Computed values

We ran r2SCAN on the recoil ejection of CuH from the surface of copper (111) (clean starting surface, added hydrogen coverage 4.6 nm⁻²) (CuH kicked as a unit along the outward surface normal, shared ligands included, bound by 9 Cu-Cu, 1 Cu-H and 2 H-Cu bonds, Cu 0.91 Å below the topmost atom, 0.66 nm² supercell, T = 0 K) and found that its mean length of its Cu-Cu bonds to the surface (before the kick) is 2.55 Å, its length of its Cu-H bond to the surface (before the kick) is 1.74 Å, its mean length of its H-Cu bonds to the surface (before the kick) is 1.72 Å, its Cu-H bond length within the group (before the kick) is 1.74 Å, its total Bader charge of the group (before the kick) is -0.10 e and its Bader charge of the kicked Cu (before the kick) is 0.17 e.